the step CH3CH(CH3)OH* → CH3CH(CH3)O* + H* on hfac-precovered Ru(0001) (1.3 hfac/nm²) (1.59 nm² cell, hfac: hexafluoroacetylacetonate) was studied in r2SCAN+rVV10//rev-vdW-DF2 (remark: the same calculation in rev-vdW-DF2 missed its lab check on clean surfaces' barriers; the barrier may be too high, as the path starts above the reactants' lowest state), where its activation energy from the adsorbed reactant equals 1.08 eV.